| Compound | Theory | Remark | Result |
|---|---|---|---|
| reaction Ru(C2H5)Cp(CO)2* → Ru(C2H5)Cp(CO)* + CO* on Ru(10-11) | harmonic transition-state theory on r2SCAN+rVV10//rev-vdW-DF2 | the same calculation in rev-vdW-DF2 missed its lab check on barriers; the saddle is mainly another motion than the bond's breaking | log10 of the rate constant of the forward reaction in s⁻¹ at 200 °C 10.8; log10 of the rate constant of the forward reaction in s⁻¹ at 300 °C 11.1; log10 of the rate constant of the forward reaction in s⁻¹ at 400 °C 11.4; base-10 logarithm of the reactive sticking coefficient at 300 °C 0.0 |
| the reaction CH3C(CH2)CH3* → CH3C(CH2)CH2* + H* on Mo(110) | harmonic transition-state theory on RPBE//rev-vdW-DF2 | - | log10 of the rate constant of the forward reaction in s⁻¹ at 200 °C 9.0; log10 of the rate constant of the forward reaction in s⁻¹ at 300 °C 9.7; log10 of the rate constant of the forward reaction in s⁻¹ at 400 °C 10.2; log10 of the reverse rate constant in s⁻¹ at 300 °C, per site at unit coverages 2.6; base-10 logarithm of the reactive sticking coefficient at 300 °C -4.5 |